Calculated properties

Crystal & System & Method & Result \\
\hline
[As(C$_{2}$H$_{3}$O$_{2}$)(OH)$_{2}$] in aqueous solution & trigonal pyramidal, singlet, ligand bound by 1 carboxyl O; ligand, in any protonation state: acetate & ωB97M-V/SMD//B3LYP-D4 with no outer waters & intrinsic atomic orbital charge on As 1.40 e; intrinsic atomic orbital charge on the acetate ligand -0.54 e; mean intrinsic atomic orbital charge per hydroxide ligand -0.43 e; intrinsic atomic orbital charge on the most positive H 0.416 e \\
[AsCl(OH)$_{2}$] in aqueous solution & trigonal-pyramidal geometry, singlet state & ωB97M-V/SMD//B3LYP-D4 with no outer waters & intrinsic atomic orbital charge on As 1.27 e; intrinsic atomic orbital charge on the Cl ligand -0.44 e; mean intrinsic atomic orbital charge per hydroxide ligand -0.42 e; intrinsic atomic orbital charge on the most positive H 0.408 e \\